{"compound": "Al2 Ca1 Ge2 O8", "space_group": "P-3, #147", "method": "the study of doping limits (r2SCAN, against HSE06's band edges)", "upper limit of the Fermi level under n-type doping, measured down from the CBM [eV]": 1.14, "p-type Fermi-level pinning energy above the valence-band maximum [eV]": 2.08}
{"compound": "Cu3InO6", "space_group": "R-3", "method": "r²SCAN", "shear elastic modulus [GPa]": 46, "E [GPa]": 127}
{"compound": "LaPt2Si2", "space_group": "I4/mmm", "method": "r²SCAN", "density ρ [g/cm³]": 10.59, "cohesive energy (E_coh) [eV atom⁻¹]": 6.01, "D(EF) [per eV per atom]": 0.547}
{"compound": "dialuminum trisulfide(201)", "space_group": "Cc, #9", "method": "r²SCAN", "γ_surf [J m⁻²]": 0.52}
{"compound": "calcium monoaluminate", "space_group": "P21/m, #11", "method": "HSE06", "electron complexity factor (HSE06)": 1, "HSE06 electron effective mass along the lightest direction [m₀]": 0.66, "maximum eigenvalue of the electron effective mass tensor at the HSE06 level [m₀]": 0.94, "HSE06 minimum direct CB1–CB2 splitting near the CBM [eV]": 0.34, "assured n-type complexity factor calculated with the HSE06 hybrid functional": 0.9, "assured electron DOS mass mde calculated with the HSE06 hybrid functional [m₀]": 0.47}
{"compound": "TlTi8Nb8Sb7O48", "space_group": "P1", "method": "r²SCAN", "E_form [eV atom⁻¹]": -2.60}
{"compound": "Ag4 Ge4 Sr3", "space_group": "Immm, #71", "method": "r²SCAN", "E_form [eV atom⁻¹]": -0.42}
{"compound": "Au1 Bi2 Cu2 In1(311)", "space_group": "Cmcm, #63", "method": "RPBE", "remark": "relaxed again to a volume 9% larger than its try's", "DFT (RPBE) adsorption energy for H* [eV]": 0.33, "DFT (RPBE) adsorption energy for S* [eV]": -0.40, "hydrogen adsorption energy minus sulfur adsorption energy calculated with the RPBE functional [eV]": 0.73}
{"compound": "Ba1 Ce1 I6", "space_group": "P-31c, #163", "method": "HSE06", "calculated energy gap [eV]": 1.84}
{"compound": "B1 Ge1 Ta4(102)", "space_group": "P4/mcc, #124", "method": "r²SCAN", "work function Φ [eV]": 4.25}
{"compound": "Cu3 Li4 Mn5 O16", "space_group": "C2/m, #12", "method": "r²SCAN", "remark": "the magnetic order is undecided", "net magnetic moment μ [μB/atom]": 0.36}
{"compound": "B1 Cu2 In1 Se4", "space_group": "I-4, #82", "method": "r2SCANh", "net magnetic moment μ [μB/atom]": 0.00}